Relaxed structures from a DFT study of these cases:
- interstitial S in Ti5Si3 (P63/mcm)
- a neutral Si vacancy in Ti5Si3 (P63/mcm)
- S trapped at a vacancy of Si in Ti5Si3 (P63/mcm)
- a neutral Ti vacancy in Ti5Si3 (P63/mcm); the lowest of the inequivalent Ti sites
- S trapped at a vacancy of Ti in Ti5Si3 (P63/mcm); the lowest of the inequivalent Ti sites, S next to 5 Ti
- S migration by the interstitial mechanism in Ti5Si3 (P63/mcm)

They can include metastable forms, forms that only their symmetry keeps from distorting, and reference structures, such as a clean host or a free molecule. Many lattices were held, and may come from another functional. Learned potentials proposed many of the starting structures, and made any amorphous part.

A supercell (1 S, 54 Si and 90 Ti atoms), relaxed in r2SCAN:
145
Lattice="11.1739 -6.4512 0 0 -12.9025 0 0 0 -15.3383" pbc="T T T"
Ti 10.243 -17.742 -14.052
Si 8.911 -15.434 -14.076
Ti 6.531 -14.494 -14.057
Ti 1.863 -12.903 -14.053
Si 4.529 -12.902 -14.077
Ti 9.286 -12.903 -14.057
Ti 6.532 -11.313 -14.056
Si 1.448 -10.395 -14.068
Si 8.91 -10.373 -14.077
Ti 10.243 -8.065 -14.053
Si 8.279 -6.451 -14.068
Si 1.448 -2.508 -14.068
Si 5.212 -9.027 -14.02
Ti 2.755 -8.132 -13.993
Si 0.752 -6.451 -14.018
Ti 5.666 -6.452 -13.993
Ti 2.754 -4.77 -13.993
Si 5.211 -3.876 -14.017
Ti 7.469 -17.209 -12.775
Ti 11.169 -15.072 -12.775
Ti 3.711 -15.038 -12.775
Ti 3.711 -10.766 -12.775
Ti 11.168 -10.732 -12.775
Ti 7.469 -8.596 -12.776
Si 9.716 -16.829 -11.487
Si 5.989 -15.433 -11.523
Ti 8.382 -14.518 -11.507
Si 2.914 -12.903 -11.487
Ti 5.583 -12.902 -11.507
Si 10.371 -12.903 -11.523
Ti 0.926 -11.297 -11.494
Ti 8.383 -11.286 -11.507
Si 5.988 -10.371 -11.523
Si 2.263 -8.984 -11.478
Si 9.717 -8.975 -11.487
Ti 4.656 -8.064 -11.488
Ti 1.861 -6.451 -11.488
Si 6.649 -6.452 -11.478
Ti 9.321 -6.451 -11.494
Ti 4.657 -4.837 -11.488
Si 2.262 -3.917 -11.478
Ti 0.926 -1.603 -11.495
Ti 7.447 -17.198 -10.221
Ti 3.731 -15.052 -10.221
Ti 11.17 -15.048 -10.221
Ti 3.731 -10.753 -10.221
Ti 11.17 -10.757 -10.221
Ti 7.447 -8.607 -10.221
Ti 6.519 -14.515 -8.951
Ti 9.311 -12.903 -8.951
Ti 6.52 -11.292 -8.951
Ti 10.243 -17.741 -8.942
Si 8.909 -15.43 -8.949
Ti 1.864 -12.903 -8.942
Si 4.533 -12.902 -8.949
Si 1.46 -10.374 -8.946
Si 8.908 -10.376 -8.949
Si 5.186 -8.981 -8.938
Ti 2.794 -8.065 -8.945
Ti 10.242 -8.066 -8.942
Si 0.805 -6.451 -8.938
Ti 5.587 -6.452 -8.946
Si 8.255 -6.451 -8.946
Ti 2.795 -4.84 -8.946
Si 5.184 -3.923 -8.938
Si 1.461 -2.53 -8.946
Ti 7.451 -17.202 -7.67
Ti 3.725 -15.05 -7.67
Ti 11.172 -15.054 -7.67
Ti 3.725 -10.755 -7.67
Ti 11.171 -10.751 -7.67
Ti 7.452 -8.603 -7.67
Si 9.715 -16.826 -6.391
Si 5.99 -15.431 -6.393
Ti 8.381 -14.516 -6.397
Si 2.917 -12.903 -6.39
Ti 5.586 -12.902 -6.397
Si 10.369 -12.903 -6.393
Ti 0.931 -11.291 -6.388
Ti 8.381 -11.288 -6.397
Si 5.989 -10.373 -6.393
Si 2.266 -8.98 -6.401
Si 9.716 -8.978 -6.39
Ti 4.655 -8.063 -6.394
Ti 1.862 -6.451 -6.394
Si 6.644 -6.452 -6.401
Ti 9.313 -6.451 -6.388
Ti 4.656 -4.838 -6.394
Si 2.264 -3.921 -6.401
Ti 0.93 -1.611 -6.388
Ti 3.718 -10.754 -5.118
Ti 0.003 -8.608 -5.118
Ti 7.454 -8.597 -5.118
Ti 0.002 -4.295 -5.119
Ti 7.453 -4.306 -5.118
Ti 3.719 -2.149 -5.119
Si 8.907 -15.428 -3.852
Si 4.535 -12.902 -3.853
Si 8.906 -10.379 -3.852
Si 5.188 -8.986 -3.861
Ti 2.793 -8.066 -3.852
Si 0.8 -6.451 -3.862
Ti 5.589 -6.452 -3.852
Ti 2.794 -4.839 -3.851
Si 5.187 -3.918 -3.861
Ti 10.242 -17.738 -3.833
Ti 6.524 -14.508 -3.845
Ti 1.867 -12.903 -3.832
Ti 9.303 -12.903 -3.845
Ti 6.524 -11.3 -3.844
Si 1.461 -10.373 -3.816
Ti 10.241 -8.068 -3.832
Si 8.253 -6.451 -3.816
Si 1.462 -2.531 -3.817
Ti 7.454 -17.184 -2.564
Ti 3.739 -15.039 -2.564
Ti 11.155 -15.047 -2.564
Ti 3.739 -10.767 -2.564
Ti 11.155 -10.757 -2.564
Ti 7.455 -8.621 -2.564
Si 9.713 -16.823 -1.263
Si 6.002 -15.41 -1.272
Ti 8.38 -14.515 -1.287
Si 2.921 -12.903 -1.263
Ti 5.586 -12.902 -1.287
Si 10.345 -12.903 -1.272
Ti 0.918 -11.312 -1.283
Ti 8.381 -11.289 -1.287
Si 6.001 -10.394 -1.271
Si 2.239 -9.027 -1.322
Si 9.714 -8.981 -1.263
Ti 4.696 -8.132 -1.346
Ti 1.784 -6.452 -1.348
Si 6.698 -6.451 -1.322
Ti 9.337 -6.451 -1.283
Ti 4.695 -4.77 -1.347
Si 2.237 -3.875 -1.319
Ti 0.918 -1.59 -1.283
Ti 3.724 -10.735 -0.001
Ti 0.015 -8.593 0
Ti 7.435 -8.592 -0.001
S 3.725 -6.451 -0.001
Ti 0.015 -4.31 0
Ti 7.435 -4.309 0
Ti 3.726 -2.168 0

A supercell (1 S, 53 Si and 90 Ti atoms), relaxed in r2SCAN:
144
Lattice="11.1739 -6.4512 0 0 -12.9025 0 0 0 -15.3383" pbc="T T T"
Ti 10.241 -17.736 -14.062
Si 8.908 -15.428 -14.06
Ti 6.513 -14.519 -14.065
Ti 1.864 -12.898 -14.072
Si 4.527 -12.909 -14.079
Ti 9.318 -12.899 -14.066
Ti 6.522 -11.297 -14.066
Si 1.458 -10.373 -14.061
Si 8.917 -10.375 -14.079
Si 5.187 -8.983 -14.063
Ti 2.796 -8.065 -14.065
Ti 10.239 -8.063 -14.072
Si 0.808 -6.453 -14.068
Ti 5.587 -6.453 -14.065
Si 8.255 -6.448 -14.061
Ti 2.78 -4.813 -14.075
Si 5.185 -3.926 -14.068
Si 1.444 -2.501 -13.971
Ti 3.735 -15.05 -12.79
Ti 3.726 -10.756 -12.786
Ti 11.167 -10.76 -12.79
Ti 0.002 -8.597 -12.784
Ti 7.453 -8.604 -12.786
Ti 7.445 -4.3 -12.784
Si 9.713 -16.823 -11.506
Si 5.991 -15.43 -11.501
Ti 8.38 -14.513 -11.506
Si 2.919 -12.902 -11.504
Ti 5.584 -12.904 -11.511
Si 10.368 -12.903 -11.501
Ti 0.933 -11.285 -11.505
Ti 8.384 -11.287 -11.511
Si 5.992 -10.377 -11.508
Si 2.268 -8.977 -11.507
Si 9.714 -8.978 -11.504
Ti 4.659 -8.068 -11.505
Si 6.641 -6.452 -11.507
Ti 1.863 -6.446 -11.51
Ti 9.307 -6.45 -11.505
Ti 4.652 -4.837 -11.51
Si 2.26 -3.914 -11.521
Ti 0.926 -1.603 -11.482
Ti 3.726 -10.752 -10.228
Ti 0.002 -8.601 -10.227
Ti 7.449 -8.602 -10.228
Ti 0.002 -4.299 -10.227
Ti 7.449 -4.302 -10.227
Ti 3.723 -2.151 -10.227
Ti 10.244 -17.741 -8.946
Si 8.91 -15.431 -8.948
Ti 6.517 -14.518 -8.946
Ti 1.865 -12.9 -8.946
Si 4.531 -12.902 -8.948
Ti 9.315 -12.902 -8.946
Ti 6.519 -11.29 -8.946
Si 1.46 -10.374 -8.948
Si 8.909 -10.375 -8.948
Si 5.186 -8.981 -8.948
Ti 2.794 -8.064 -8.946
Ti 10.24 -8.065 -8.946
Ti 5.587 -6.452 -8.946
Si 8.255 -6.451 -8.948
Si 0.808 -6.45 -8.948
Ti 2.793 -4.837 -8.946
Si 5.183 -3.924 -8.948
Si 1.459 -2.526 -8.947
Ti 3.726 -10.752 -7.668
Ti 0.002 -8.601 -7.669
Ti 7.449 -8.602 -7.668
Ti 0.002 -4.299 -7.668
Ti 7.449 -4.302 -7.669
Ti 3.723 -2.151 -7.668
Si 9.713 -16.823 -6.39
Si 5.991 -15.43 -6.394
Ti 8.38 -14.513 -6.391
Si 2.919 -12.901 -6.39
Ti 5.584 -12.904 -6.387
Si 10.368 -12.903 -6.394
Ti 0.933 -11.285 -6.392
Ti 8.384 -11.287 -6.387
Si 5.992 -10.377 -6.387
Si 2.268 -8.977 -6.388
Si 9.714 -8.978 -6.39
Ti 4.659 -8.069 -6.392
Si 6.641 -6.452 -6.388
Ti 1.864 -6.446 -6.388
Ti 9.307 -6.45 -6.392
Ti 4.652 -4.837 -6.388
Si 2.26 -3.914 -6.373
Ti 0.926 -1.603 -6.411
Ti 3.735 -15.05 -5.104
Ti 3.726 -10.756 -5.109
Ti 11.167 -10.76 -5.104
Ti 0.002 -8.597 -5.111
Ti 7.453 -8.604 -5.109
Ti 7.446 -4.3 -5.111
Si 1.445 -2.5 -3.924
Ti 10.241 -17.737 -3.835
Si 8.908 -15.428 -3.835
Ti 6.513 -14.519 -3.83
Ti 1.864 -12.898 -3.823
Si 4.527 -12.91 -3.816
Ti 9.318 -12.899 -3.83
Ti 6.523 -11.297 -3.83
Si 1.458 -10.373 -3.835
Si 8.917 -10.375 -3.816
Si 5.187 -8.983 -3.832
Ti 2.796 -8.065 -3.832
Ti 10.239 -8.063 -3.823
Si 0.809 -6.453 -3.827
Ti 5.587 -6.453 -3.832
Si 8.255 -6.448 -3.835
Ti 2.779 -4.814 -3.817
Si 5.185 -3.926 -3.827
Ti 3.721 -10.752 -2.555
Ti 0 -8.6 -2.556
Ti 7.452 -8.598 -2.555
Ti 7.449 -4.3 -2.556
Ti 0.05 -4.286 -2.55
Ti 3.688 -2.186 -2.55
Si 9.714 -16.824 -1.279
Si 5.978 -15.434 -1.279
Ti 8.378 -14.511 -1.277
Si 2.922 -12.91 -1.278
Ti 5.582 -12.908 -1.277
Si 10.378 -12.893 -1.279
Ti 0.931 -11.293 -1.277
Ti 8.388 -11.287 -1.277
Si 5.99 -10.374 -1.279
Si 2.264 -8.977 -1.279
Si 9.72 -8.985 -1.278
Ti 4.656 -8.063 -1.277
Ti 1.856 -6.452 -1.277
Ti 9.316 -6.452 -1.277
Si 6.643 -6.449 -1.279
Ti 4.66 -4.832 -1.277
S 2.304 -3.991 -1.278
Ti 0.949 -1.643 -1.277
Ti 3.721 -10.752 -0.003
Ti 0 -8.601 -0.002
Ti 7.452 -8.598 -0.002
Ti 0.05 -4.286 -0.007
Ti 7.449 -4.3 -0.002
Ti 3.688 -2.186 -0.007

A supercell (1 S, 54 Si and 89 Ti atoms), relaxed in r2SCAN:
144
Lattice="11.1739 -6.4512 0 0 -12.9025 0 0 0 -15.3383" pbc="T T T"
Ti 3.714 -10.754 -15.336
Ti 0.011 -8.585 -15.332
Ti 7.457 -8.593 -15.336
Ti 0.053 -4.257 -15.328
Ti 7.429 -4.301 -15.332
Ti 3.66 -2.174 -15.328
Si 8.906 -15.425 -14.082
Ti 6.514 -14.512 -14.059
Si 4.523 -12.904 -14.08
Ti 9.311 -12.897 -14.059
Ti 6.518 -11.289 -14.068
Si 8.914 -10.369 -14.08
Si 5.184 -8.979 -14.059
Ti 2.798 -8.053 -14.057
Si 0.811 -6.44 -14.064
Ti 5.575 -6.449 -14.057
Ti 2.789 -4.83 -14.083
Si 5.172 -3.922 -14.064
Ti 10.235 -17.727 -14.036
Ti 1.843 -12.891 -14.011
Si 1.457 -10.358 -14.027
Ti 10.242 -8.042 -14.011
Si 8.242 -6.441 -14.027
Si 1.46 -2.528 -13.932
Ti 7.441 -17.189 -12.778
Ti 3.749 -15.039 -12.772
Ti 11.166 -15.039 -12.778
Ti 3.727 -10.757 -12.78
Ti 11.15 -10.766 -12.772
Ti 7.452 -8.605 -12.78
Si 9.711 -16.82 -11.492
Si 5.993 -15.426 -11.493
Ti 8.378 -14.511 -11.511
Si 2.919 -12.901 -11.491
Ti 5.592 -12.901 -11.507
Si 10.363 -12.903 -11.493
Ti 0.929 -11.285 -11.496
Ti 8.377 -11.293 -11.507
Si 5.989 -10.373 -11.506
Si 2.265 -8.976 -11.509
Si 9.713 -8.978 -11.491
Ti 4.656 -8.064 -11.506
Ti 1.863 -6.444 -11.499
Si 6.641 -6.45 -11.509
Ti 9.309 -6.447 -11.496
Ti 4.649 -4.835 -11.499
Si 2.253 -3.903 -11.534
Ti 0.926 -1.604 -11.456
Ti 3.727 -10.75 -10.226
Ti 0.004 -8.601 -10.225
Ti 7.446 -8.602 -10.226
Ti 0.003 -4.303 -10.223
Ti 7.447 -4.304 -10.225
Ti 3.726 -2.154 -10.223
Si 8.912 -15.436 -8.955
Ti 6.522 -14.518 -8.95
Ti 9.312 -12.907 -8.95
Ti 6.518 -11.289 -8.95
Si 1.461 -2.53 -8.957
Ti 10.246 -17.746 -8.941
Ti 1.867 -12.904 -8.946
Si 4.533 -12.903 -8.95
Si 1.462 -10.376 -8.95
Si 8.908 -10.377 -8.95
Si 5.184 -8.978 -8.948
Ti 2.795 -8.065 -8.944
Ti 10.242 -8.068 -8.946
Si 0.809 -6.454 -8.947
Ti 5.587 -6.453 -8.944
Si 8.255 -6.454 -8.95
Ti 2.797 -4.845 -8.945
Si 5.185 -3.927 -8.947
Ti 3.727 -10.749 -7.673
Ti 0.004 -8.609 -7.672
Ti 7.446 -8.603 -7.673
Ti 0.009 -4.305 -7.68
Ti 7.454 -4.307 -7.672
Ti 3.724 -2.16 -7.68
Ti 0.931 -1.612 -6.455
Si 9.716 -16.828 -6.389
Si 6 -15.431 -6.417
Ti 8.381 -14.516 -6.399
Si 2.928 -12.906 -6.413
Ti 5.604 -12.904 -6.402
Si 10.364 -12.912 -6.418
Ti 0.935 -11.292 -6.398
Ti 8.374 -11.305 -6.402
Si 5.992 -10.378 -6.4
Si 2.266 -8.983 -6.378
Si 9.713 -8.989 -6.413
Ti 4.659 -8.069 -6.387
Si 6.647 -6.454 -6.378
Ti 9.312 -6.456 -6.398
Ti 1.863 -6.45 -6.397
Ti 4.655 -4.838 -6.397
Si 2.257 -3.909 -6.348
Ti 7.44 -17.191 -5.116
Ti 3.769 -15.046 -5.132
Ti 11.168 -15.039 -5.116
Ti 3.739 -10.759 -5.115
Ti 11.146 -10.787 -5.132
Ti 7.448 -8.618 -5.115
Si 1.494 -2.586 -4.005
Ti 10.226 -17.711 -3.857
Ti 1.909 -12.909 -3.907
Si 1.484 -10.334 -3.858
Ti 10.226 -8.107 -3.907
Si 8.207 -6.452 -3.858
Si 8.906 -15.425 -3.829
Ti 6.522 -14.517 -3.846
Si 4.55 -12.906 -3.833
Ti 9.311 -12.906 -3.847
Ti 6.522 -11.296 -3.838
Si 8.903 -10.393 -3.833
Si 5.19 -8.989 -3.812
Ti 2.807 -8.051 -3.84
Si 0.809 -6.452 -3.818
Ti 5.569 -6.456 -3.84
Ti 2.806 -4.859 -3.822
Si 5.184 -3.927 -3.818
Ti 7.463 -17.208 -2.552
Ti 11.171 -15.067 -2.552
Ti 3.711 -10.781 -2.551
Ti 7.481 -8.604 -2.551
Ti 0.033 -4.267 -2.58
Ti 3.679 -2.162 -2.58
S 0.046 -0.081 -2.473
Si 5.964 -15.431 -1.286
Ti 8.357 -14.474 -1.274
Ti 5.604 -12.898 -1.275
Si 10.382 -12.88 -1.286
Ti 8.368 -11.302 -1.275
Si 5.987 -10.369 -1.284
Si 2.276 -8.974 -1.289
Ti 4.656 -8.064 -1.271
Ti 1.873 -6.465 -1.275
Si 6.634 -6.458 -1.289
Ti 4.662 -4.855 -1.275
Si 2.299 -3.982 -1.3
Si 9.679 -16.765 -1.234
Si 2.937 -12.942 -1.247
Ti 0.952 -11.227 -1.201
Si 9.739 -9.014 -1.247
Ti 9.247 -6.438 -1.2
